When Ti₂EuNaO₆ (R3, rhombohedral) is calculated with r²SCAN, the largest atomic magnetic moment is 5.93 μB, the magnetisation μ0M is 0.58 T and the magnetic energy difference ΔE = E_other − EFM (lowest-energy other order) is 2 meV per magnetic atom.